Calculated properties

pristine Rh(111), surface Rh atom (bonded to H and 9 Rh, and to C of the adsorbate; 0.2 Å above the adsorbate-free surface's top heavy atom) beside the adsorbed product of the step OMe* → H2C=O* + H* (earlier: OMe is adsorbed alone), at a coverage of 1.01/nm²
functional: r2SCAN ΔSCF on r2SCAN+rVV10 geometries
remark: the product may have lower forms
Rh 3d5/2 binding energy (referenced to the Fermi level, calibrated to one measured line): 307.08 eV
Rh 3d5/2 chemical shift referenced to the substrate's own Rh 3d5/2 line: -0.14 eV
initial-state term of ΔE$_{B}$(Rh 3d5/2) relative to the substrate line: -0.45 eV
final-state contribution to the Rh 3d5/2 core-level shift relative to the substrate peak: 0.31 eV